Computed values

We ran r2SCAN on PtTiTe<sub>4</sub> [P2/m, no. 10] (pressurized to 6 GPa) and found that its net magnetic moment μ is 0.0 μB per atom.

When OsFeSr<sub>2</sub>O<sub>6</sub> [Fm-3m, no. 225] ((111)-plane biaxial strain: +3%) is calculated with PBEsol, the net magnetic moment μ is 0.4 μB per atom.

When MgCuAl4O8 [F-43m] (+1% uniaxial strain along [001]) is calculated with PBEsol, the net magnetic moment μ is 0.1 μB per atom.

We ran PBE on cesium trichlorocobaltate(II) (CsCoCl<sub>3</sub>) [P6<sub>3</sub>/mmc, no. 194] and found that its net magnetic moment μ is 0.6 μB per atom.

We ran PBE on Mn<sub>2</sub>LaGe<sub>2</sub> [I4/mmm, no. 139] ((001)-plane biaxial strain: -4.5%) and found that its net magnetic moment μ is 0.8 μB per atom. Experiment gives unstrained Mn2LaGe2 (I4/mmm) a saturation moment per atom of 0.62 μB (single crystal, 0 K, magnetization).

When KCoF3 [P4/mmm] (at 3 GPa) is calculated with PBEsol, the net magnetic moment μ is 0.0 μB per atom.

We ran PBE on NiSnNb2O8 [C2/m] (+1% biaxial strain in the (001) plane, other dimensions held) and found that its net magnetic moment μ is 0.2 μB per atom.

When Cr2SSe [P4mm] (on the lattice of Fe2SSe) is calculated with rev-vdW-DF2 (remark: doubtful), the net magnetic moment μ is 0.2 μB per atom.

When LuVB2O6 [R-3] is calculated with PBE+U, the net magnetic moment μ is 0.2 μB per atom.

We ran SCAN on Cr<sub>3</sub>TiN<sub>4</sub> [Pm-3m, no. 221] and found that its net magnetic moment μ is 1.0 μB per atom.

When natisite-type lithium vanadyl silicate is calculated with PBE+U, the net magnetic moment μ is 0.1 μB per atom.

When ordered MnS<sub>0.5</sub>Te<sub>0.5</sub> [R-3m, no. 166] (uniaxially strained by +2.4% along [0001]) is calculated with WC, the net magnetic moment μ is 0.0 μB per atom.